Ba2SrCdGe4Si [Cm]; GGA-PBEsol; mean distance from Sr to its 6 nearest neighbours: 3.317 Å; mean distance from Ba to its 6 nearest neighbours: 3.348 Å